## Hf3CN2 (P4/mmm), neutral N vacancy (site 1 of 3), 48-atom cell
r²SCAN+SOC results
D(E) averaged from about 0.4 eV below to about 0.4 eV above E_F: 0.251 states/eV per atom

## YB4 (P4/mbm), substitutional La on the Y site, 1 out of 8
optB88-vdW results
D(E) averaged from about 0.4 eV below to about 0.4 eV above E_F: 0.119 states/eV per atom

## SnTi2 (P63/mmc), substitutional Zn on the Sn site, 1 out of 12
r²SCAN+rVV10 results
D(E) averaged from about 0.4 eV below to about 0.4 eV above E_F: 0.816 states/eV per atom

## Sc4Pd3In (R-3m), neutral Pd vacancy (14-fold site), 32-atom cell
DFT-r2SCAN results
D(E) averaged from about 0.4 eV below to about 0.4 eV above E_F: 0.655 states/eV per atom

## Al3Cu3Ti2 (Pmmm), neutral Cu-on-Ti antisite defect, 32-atom supercell
DFT-PBEsol results
D(E) averaged from about 0.4 eV below to about 0.4 eV above E_F: 0.670 states/eV per atom

## Pd2Ti (I4/mmm), substitutional Cd on the Pd site, 1 out of 18
DFT-PBEsol results
D(E) averaged from about 0.4 eV below to about 0.4 eV above E_F: 0.613 states/eV per atom

## Ti2CoSi2 (P4/mbm), neutral Co-on-Si antisite defect, 30-atom supercell
HSE12s results
D(E) averaged from about 0.4 eV below to about 0.4 eV above E_F: 0.317 states/eV per atom

## ZnAl2Ba12 (I4/m)
optB88-vdW results
D(E) averaged from about 0.4 eV below to about 0.4 eV above E_F: 0.965 states/eV per atom

## Al3Pd4La2Si (P-4m2)
DFT-HSE06 results
D(E) averaged from about 0.4 eV below to about 0.4 eV above E_F: 0.493 states/eV per atom

## NiAlMoW5 (Pmm2)
HSE03+SOC results
D(E) averaged from about 0.4 eV below to about 0.4 eV above E_F: 0.523 states/eV per atom

## Al4Ir3 (R-3m)
rev-vdW-DF2 results
D(E) averaged from about 0.4 eV below to about 0.4 eV above E_F: 0.398 states/eV per atom

## CuPt12Rh3 (P4/mmm), substitutional Fe on the Pt site (site 3 of 5), x_Fe = 4.17%
DFT-PBEsol results
D(E) averaged from about 0.4 eV below to about 0.4 eV above E_F: 1.325 states/eV per atom
spin polarization near E_F: -1.05 %
total spin magnetic moment of the cell: 5.735 μB
maximum site-projected spin moment: 3.237 μB

## ordered WGe0.5Si1.5 (Immm)
DFT-HSE06 results
D(E) averaged from about 0.4 eV below to about 0.4 eV above E_F: 0.078 states/eV per atom

## PbO2 (Pnma), substitutional Na on the Pb site, 1 out of 8
DFT-HSE06 results
remark: doubtful: the cell isn't fully relaxed
D(E) averaged from about 0.4 eV below to about 0.4 eV above E_F: 0.346 states/eV per atom

## Sc3AsTe (P21/m)
optB88-vdW results
D(E) averaged from about 0.4 eV below to about 0.4 eV above E_F: 0.849 states/eV per atom

## Au2Pd9Pt (P4/mmm), substitutional Cu on the Pd site (site 2 of 4), 1 out of 18
DFT-PBEsol results
D(E) averaged from about 0.4 eV below to about 0.4 eV above E_F: 1.402 states/eV per atom

## ZrScSi (P4/nmm)
HSE03 results
D(E) averaged from about 0.4 eV below to about 0.4 eV above E_F: 0.569 states/eV per atom

## Ti2WMoC3 (P1), Cr substituting for Ti (site 2 of 2), 1 in 8
DFT-HSE06 results
D(E) averaged from about 0.4 eV below to about 0.4 eV above E_F: 0.281 states/eV per atom

## ordered W0.75Mo0.25 (P4/mmm), neutral W-on-Mo antisite defect, 32-atom supercell
DFT-r2SCAN results
D(E) averaged from about 0.4 eV below to about 0.4 eV above E_F: 0.449 states/eV per atom

## MoTa4Si3C8 (P3m1), substitutional N on the C site (site 4 of 8), 1 out of 24
r²SCAN+D3(BJ) results
D(E) averaged from about 0.4 eV below to about 0.4 eV above E_F: 0.412 states/eV per atom

## Gd3CI3 (P21/m)
DFT-r2SCAN results
D(E) averaged from about 0.4 eV below to about 0.4 eV above E_F: 0.332 states/eV per atom
spin polarization near E_F: -24.85 %
maximum site-projected spin moment: 6.875 μB

## RuRhAl12 (Amm2), neutral Rh-on-Ru antisite, 56-atom cell
BEEF-vdW results
D(E) averaged from about 0.4 eV below to about 0.4 eV above E_F: 0.334 states/eV per atom

## Fe5B2Si (Fmmm), Ge substituting for Si, 1 in 4
DFT-PBEsol results
D(E) averaged from about 0.4 eV below to about 0.4 eV above E_F: 0.910 states/eV per atom
spin polarization near E_F: -40.40 %
total spin magnetic moment of the cell: 31.46 μB
maximum site-projected spin moment: 1.901 μB

## VMo3Se8 (P-6m2), substitutional Ga on the Mo site (site 2 of 2), 1 out of 9
rVV10 results
D(E) averaged from about 0.4 eV below to about 0.4 eV above E_F: 0.363 states/eV per atom
spin polarization near E_F: -10.00 %
total spin magnetic moment of the cell: 2.866 μB
maximum site-projected spin moment: 0.952 μB

## Al2NP (P-4m2), substitutional Ge on the N site, 1 out of 8
DFT (LDA) results
D(E) averaged from about 0.4 eV below to about 0.4 eV above E_F: 0.108 states/eV per atom

## Cr (Im-3m)
DFT-PBEsol results
D(E) averaged from about 0.4 eV below to about 0.4 eV above E_F: 0.768 states/eV per atom

## Al4Au2YSi (P4/nmm), substitutional In on the Au site (5-fold site), 1 out of 8
DFT-PBEsol results
D(E) averaged from about 0.4 eV below to about 0.4 eV above E_F: 0.254 states/eV per atom

## AuPt8 (I4/mmm)
DFT (LDA) results
D(E) averaged from about 0.4 eV below to about 0.4 eV above E_F: 1.501 states/eV per atom

## Y3PSb2 (C2/m)
DFT-PBEsol results
D(E) averaged from about 0.4 eV below to about 0.4 eV above E_F: 0.202 states/eV per atom

## Pt2Nb (Immm), substitutional Ag on the Nb site, 1 out of 9
DFT-HSE06 results
D(E) averaged from about 0.4 eV below to about 0.4 eV above E_F: 0.463 states/eV per atom

## V3AlC2 (P63/mmc), neutral H interstitial, 48-atom cell
DFT-PBEsol results
D(E) averaged from about 0.4 eV below to about 0.4 eV above E_F: 0.508 states/eV per atom

## WTi2Si2C5 (R3m)
SCAN results
D(E) averaged from about 0.4 eV below to about 0.4 eV above E_F: 0.265 states/eV per atom